RPBE run on pseudomorphic Nb overlayer on Al(100) (remark: the same calculation in r2SCAN+rVV10 missed its lab check on wetting) finished: ΔE per atom for adding monolayer 1 from unstrained bulk metal (< 0 for wetting) = 0.47 eV, energy per atom to add ML 2, referenced to strain-free bulk metal = 0.08 eV, energy per atom to add ML 3, referenced to strain-free bulk metal = 0.13 eV, formation energy of the first monolayer per unit area, from the bulk metal and the bare substrate = 0.92 J/m2, binding energy per atom of the first monolayer relative to free atoms (positive = bound) = 5.91 eV, subsurface burial energy of the first monolayer, per atom (negative if burial is favored) = -0.83 eV
r2SCAN+rVV10 run on pseudomorphic Pd on Ir(111) (remark: this method missed its lab check on wetting; this method wrongly makes the bulk metal magnetic) finished: ΔE per atom for adding monolayer 1 from unstrained bulk metal (< 0 for wetting) = -0.32 eV, energy per atom to add ML 2, referenced to strain-free bulk metal = -0.06 eV, energy per atom to add ML 3, referenced to strain-free bulk metal = 0.05 eV, formation energy of the first monolayer per unit area, from the bulk metal and the bare substrate = -0.81 J/m2
rev-vdW-DF2 run on pseudomorphic Co on Re(0001) (remark: the same calculation in r2SCAN+rVV10 missed its lab check on wetting) finished: ΔE per atom for adding monolayer 1 from unstrained bulk metal (< 0 for wetting) = 0.07 eV, energy per atom to add ML 2, referenced to strain-free bulk metal = 0.27 eV, energy per atom to add ML 3, referenced to strain-free bulk metal = 0.31 eV, formation energy of the first monolayer per unit area, from the bulk metal and the bare substrate = 0.17 J/m2, binding energy per atom of the first monolayer relative to free atoms (positive = bound) = 5.10 eV, subsurface burial energy of the first monolayer, per atom (negative if burial is favored) = 0.48 eV
RPBE run on pseudomorphic Ni overlayer on Mo(100) (remark: the same calculation in r2SCAN+rVV10 missed its lab check on wetting) finished: ΔE per atom for adding monolayer 1 from unstrained bulk metal (< 0 for wetting) = -0.44 eV, energy per atom to add ML 2, referenced to strain-free bulk metal = -0.09 eV, energy per atom to add ML 3, referenced to strain-free bulk metal = 0.36 eV, formation energy of the first monolayer per unit area, from the bulk metal and the bare substrate = -0.70 J/m2, binding energy per atom of the first monolayer relative to free atoms (positive = bound) = 4.57 eV, subsurface burial energy of the first monolayer, per atom (negative if burial is favored) = 0.77 eV